Simulation summary

titanium tantalum niobium nitride Ti3Ta2Nb2N7 (Cm), neutral N vacancy (next to 3 Nb, 2 Ta and 1 Ti), 42-atom simulation cell
functional: DFT-HSE06
density of states within about 0.4 eV of the Fermi level: 0.354 states/eV per atom

AlB2-type VB2 (P6/mmm), Hf substituting for V, 1 in 8
functional: DFT-r2SCAN
density of states within about 0.4 eV of the Fermi level: 0.380 states/eV per atom

manganese zinc carbide Mn2ZnC (P6_3/mmc), N-on-C substitution, N doping level: 12.5%
functional: DFT (LDA)
density of states within about 0.4 eV of the Fermi level: 0.559 states/eV per atom
spin polarisation near the Fermi level: -7.77 %
net spin moment of the cell: 31.85 μB
largest spin moment on one atom: 2.194 μB

MgY2In9 intermetallic (P4/mmm), neutral In vacancy (site 1 of 4), 24-atom simulation cell
functional: r2SCAN+SOC
density of states within about 0.4 eV of the Fermi level: 0.421 states/eV per atom

L12 Co3Ta
functional: SOGGA11
density of states within about 0.4 eV of the Fermi level: 1.248 states/eV per atom

Sr5Au2Sn5 intermetallic (C2/m), neutral Sr on the Sn site (8-fold site), 36-atom simulation cell
functional: SOGGA11
remark: doubtful: a label or description may not fit the structure that was computed
density of states within about 0.4 eV of the Fermi level: 0.474 states/eV per atom

MnCo3Se4 (P-43m), Cr substituting for Mn, 1 in 4
functional: AM05
density of states within about 0.4 eV of the Fermi level: 0.912 states/eV per atom
spin polarisation near the Fermi level: -2.84 %
net spin moment of the cell: 6.045 μB
largest spin moment on one atom: 1.279 μB

La2IrRh3Ga4 intermetallic (C222)
functional: DFT-r2SCAN
density of states within about 0.4 eV of the Fermi level: 0.476 states/eV per atom

Pt3TeS2Se3 (P3m1)
functional: DFT-r2SCAN
remark: doubtful
density of states within about 0.4 eV of the Fermi level: 0.211 states/eV per atom

AuBr2Cu2I2 (Cmm2)
functional: BLYP
density of states within about 0.4 eV of the Fermi level: 0.770 states/eV per atom

BaCu2Al3 intermetallic (P6/mmm), Li-on-Cu substitution, 1 out of 12
functional: DFT-PBEsol
density of states within about 0.4 eV of the Fermi level: 0.373 states/eV per atom

palladium bismuth sulfide Pd3Bi2S2 (C2/m), Mn-on-Pd substitution (site 2 of 3), 1 out of 12
functional: DFT-PBEsol
density of states within about 0.4 eV of the Fermi level: 0.368 states/eV per atom
spin polarisation near the Fermi level: -6.12 %
net spin moment of the cell: 2.636 μB
largest spin moment on one atom: 2.747 μB